DFT results

| formula | case | theory | remark | initial-state Ga 1s core-level binding energy shift relative to the Ga average in the defect-free film [eV] | initial-state contribution to the Ga 1s binding energy shift, referenced to the same atom with no defect present [eV] |
|---|---|---|---|---|---|
| low-density amorphous InGaZnO4 (5.53 g/cm³) | Ga atom (bonded to 4 O; 2.47 Å from the defect) at an O vacancy holding two H (charge +2; as one H on metal and a hydroxyl; the missing O was bonded to 2 In, 1 Ga and 1 Zn; nearest metals Ga at 1.7 Å, Zn at 2.0 Å, In at 2.6 Å, In at 2.9 Å and Ga at 3.1 Å) | r²SCAN | not checked against measurements; a learned potential made the glass; without the cell's charged background, about 0.2 eV higher per unit of positive charge; with the core hole its sign may differ | 0.08 | 0.44 |